First-principles data

Task: estimate the DFT (r2SCAN) result for interstitial He in Nb2Se [C2/m].
Answer: interstitial helium binding energy -0.77 eV, relaxation volume of one He interstitial 5.8 Å³ and net spin moment change of the simulation cell after inserting one helium atom 0.00 Bohr magnetons

Task: estimate the DFT (r2SCAN) result for interstitial He in anatase-type ZrO2 [I41/amd] (remark: in a cell of 12 atoms).
Answer: interstitial helium binding energy -0.76 eV and relaxation volume of one He interstitial 1.3 Å³

Task: estimate the DFT (r2SCAN) result for interstitial He in HfTa2O7 [C2/c].
Answer: interstitial helium binding energy -0.95 eV, relaxation volume of one He interstitial 7.1 Å³ and net spin moment change of the simulation cell after inserting one helium atom 0.00 Bohr magnetons

Q: What does DFT (r2SCAN) give for interstitial He in Y3Pt4 [R-3] (remark: in a cell of 14 atoms)?
A: The interstitial helium binding energy is -2.07 eV and the relaxation volume of one He interstitial is 7.6 Å³.

Q: What does DFT (r2SCAN) give for a He interstitial defect in Sc₆W₃Sn₂C₆ [P3̄1m, trigonal] (remark: in a cell of 17 atoms)?
A: The interstitial helium binding energy is -0.67 eV and the relaxation volume of one He interstitial is 2.8 Å³.

Q: What does DFT (r2SCAN) give for a He interstitial defect in KHf₄Ta₂N₉ [C2/m, monoclinic]?
A: The interstitial helium binding energy is -0.03 eV, the relaxation volume of one He interstitial is 1.6 Å³ and the net spin moment change of the simulation cell after inserting one helium atom is 0.00 Bohr magnetons.

Q: What does DFT (r2SCAN) give for a He interstitial defect in MgTiNb₇Ge₄C₆ [Pm, monoclinic]?
A: The interstitial helium binding energy is -0.57 eV, the relaxation volume of one He interstitial is 5.7 Å³ and the net spin moment change of the simulation cell after inserting one helium atom is 0.00 Bohr magnetons.

Task: estimate the DFT (r2SCAN) result for interstitial He in Hf4OsIrPd2Sn2AsTe [R3m].
Answer: interstitial helium binding energy -0.94 eV, relaxation volume of one He interstitial 2.2 Å³ and net spin moment change of the simulation cell after inserting one helium atom 0.00 Bohr magnetons